Computed values

Compound & Symmetry & Case & Method & Density of states within about 0.2 eV of the Fermi energy [states/eV per atom] & Strain energy [meV atom⁻¹] & Uniaxial normal stress (compression negative) [GPa] \\
\hline
Ni3Au2CuSn2 & Pm & +1.2% uniaxial strain along [100] & DFT (PBEsol) & 0.562 & 0.591 & 1.048 \\